Q: What does r2SCAN meta-GGA give for MoRbCsO<sub>4</sub> (space group P2<sub>1</sub>/m)?
A: The electron occupation of the 5p subshell per cesium atom is 6.0, the centre of gravity of the occupied Cs 5p states with respect to the top of the valence band is -5.84 eV, the electron occupation of the 4p subshell per rubidium atom is 6.0, the centre of gravity of the occupied Rb 4p states with respect to the top of the valence band is -8.55 eV, the electron occupation of the 4d subshell per molybdenum atom is 3.5 and the centre of gravity of the occupied Mo 4d states with respect to the top of the valence band is -2.89 eV.

Task: estimate the r2SCAN meta-GGA result for RhNiLaGe<sub>2</sub> (space group I-4m2).
Answer: electron occupation of the 5d subshell per lanthanum atom 2.2, occupied La 5d band centre relative to E<sub>F</sub> -2.70 eV, electron occupation of the 4f subshell per lanthanum atom 0.2, occupied La 4f band centre relative to E<sub>F</sub> -2.04 eV, electron occupation of the 3d subshell per nickel atom 8.8 and occupied Ni 3d band centre relative to E<sub>F</sub> -2.27 eV